{"formula": "Ba4PbO5", "sg": "I4", "case": "lattice parameters set to Sr4PbO5 values", "xc": "PBEsol", "remark": "doubtful", "electron effective mass [electron masses]": 0.59}
{"formula": "LiTiPtGa", "sg": "F-43m", "case": "lattice parameters set to LiZrPtGa values", "xc": "LDA", "electron effective mass [electron masses]": 0.78}
{"formula": "Bi6O8Te", "sg": "R-3", "xc": "r2SCAN", "electron effective mass [electron masses]": 0.59}
{"formula": "Mg2AgF5", "sg": "Cmcm", "xc": "r2SCAN+D3(BJ)", "electron effective mass [electron masses]": 0.57}
{"formula": "PbMgSSe", "sg": "Cm", "xc": "PBEsol", "electron effective mass [electron masses]": 0.19}
{"formula": "SrLi2Se2", "sg": "I41/amd", "xc": "r2SCAN", "electron effective mass [electron masses]": 0.29}
{"formula": "CBrN", "sg": "Imm2", "xc": "rev-vdW-DF2", "electron effective mass [electron masses]": 0.74}
{"formula": "Rb3CoH6", "sg": "Fm-3m", "case": "under biaxial strain of +1.2% in the (111) plane", "xc": "MS2", "electron effective mass [electron masses]": 0.79}